DFT results

Q: What does HSE06+BSE give for zircon-type VYO₄?
A: The E_b^exc of the direct-exciton ground state is 1.333 eV, the optical gap (lowest bright exciton) is 3.682 eV and the real part of the complex refractive index at 589 nm with excitonic effects is 2.071.
As measured, it has a refractive index of 2.1 (tetragonal, single crystal, average index).